formula & symmetry & case & experimental value & functional & remark & low-frequency dielectric constant \\
\hline
SnSi3C4 & P-43m & +1.6% uniaxial strain along [111], other dimensions held & - & r²SCAN & - & 11.1 \\
YLuO3 & P3m1 & on the lattice of LaLuO3 & - & GGA-PBEsol & - & 37.6 \\
MgZn2S2Se & P3m1 & -3% biaxial strain in the (0001) plane & - & GGA-PBE & - & 8.5 \\
SrO & P63/mmc & - & SrO (Fm-3m): static permittivity 13.3 (273 K, at 2 MHz) & GGA-PBEsol & - & 14.4 \\
NaSi2N3 & Cmc21 & -0.8% uniaxial strain along [010] & - & GGA-PBEsol & - & 8.4 \\
TiSiC2 & P63mc & +1.6% biaxial strain in the (11-20) plane, other dimensions held & - & GGA-PBE & doubtful & 19.7 \\
InGaAl2N4 & P-42m & - & - & GGA-PBEsol & - & 10.1 \\
Na2HgO2 & I4/mmm & +2.4% biaxial strain in the (001) plane & - & GGA-PBE & - & 8.1 \\
CdZn3S4 & P3m1 & +1.6% uniaxial strain along [0001] & - & GGA-PBE & - & 9.7 \\
CSiO4 & F-43m & - & - & GGA-PBE & - & 5.2 \\
rutile HfO2 & - & - & HfO2 (phase not stated): static permittivity 25 (gate dielectric) & GGA-PBEsol & - & 26.1 \\
LiScSe2 & Imma & - & - & GGA-PBEsol & doubtful & 27.0 \\